{"compound": "Sc₅CuIn₄", "space_group": "P4/mmm, #123", "method": "r²SCAN", "states at the Fermi level per eV per atom of its element (Sc 3d)": 0.88, "states at the Fermi level per eV per atom of its element (Cu 3d)": 0.12, "states at the Fermi level per eV per atom of its element (In 5s)": 0.023, "states at the Fermi level per eV per atom of its element (In 5p)": 0.19}
{"compound": "Sc₆As₂P₃Te", "space_group": "C2/m, #12", "method": "r²SCAN", "states at the Fermi level per eV per atom of its element (Sc 3d)": 0.31, "states at the Fermi level per eV per atom of its element (As 4s)": 0.001, "states at the Fermi level per eV per atom of its element (As 4p)": 0.053, "states at the Fermi level per eV per atom of its element (P 3p)": 0.042, "states at the Fermi level per eV per atom of its element (Te 5s)": 0.001, "states at the Fermi level per eV per atom of its element (Te 5p)": 0.057}